{"compound": "CaFe₅ intermetallic", "space_group": "P6/mmm, no. 191", "method": "BEEF-vdW", "mean atomic volume [Å³ per atom]": 15.0}